Calculated properties

[PW6B95-D3(BJ)//ωB97X-D3(BJ) (ωB97X-V for some structures)] MoOF4 + SiH2Cl2 → MoO(SiHCl2)F3 + HF (silylation, gas phase) (remark: not checked against measurements): enthalpy of activation at 298 K (singlet pathway, from separated reactants) = 190.9 kJ mol⁻¹
[r2SCAN-D4//ωB97X-D3(BJ)] the gas-phase oxidative addition IrCl3 + H2O → IrH(OH)Cl3 (remark: the same calculation in ωB97M-V missed its lab check on activation energies; strong spin-orbit coupling is left out): TS enthalpy relative to isolated reactants (triplet surface, T = 298 K) = 18.1 kJ mol⁻¹